Simulation summary

Calculations on the band of the wag of CH2 bonded to C and N (mixed with the umbrella of CH3 bonded to C; 3 modes per cell) at the reacting site after the step O-H* + Hf(NEtMe)4 → O-Hf(NEtMe)3* + HNEtMe on OH/H-terminated Si(100)-(2×1) (one of each per dimer, all OH on the same side of the dimer row) (1.2 nm² cell) with PBEsol (remark: the product may have lower forms) yield an ω_harm (intensity-weighted mean) of 1316 cm-1.
With rev-vdW-DF2, we obtain for the band of the Si-H stretch of SiH3 bonded to O (the lower in wavenumber of 2 such; one mode per cell) at the reacting site before the step O-H* + O-SiH3* → (O)2SiH2* + H2 (earlier: SiH3(NiPr2) binds at O-H and loses NiPr2 as HNiPr2) on a-SiO2 (4.1 OH/nm²) (1.5 nm² cell) (remark: such values missed their lab check in r2SCAN+rVV10; one small patch, and a learned potential made the glass) a vibrational frequency in the harmonic approximation of 2147 cm-1.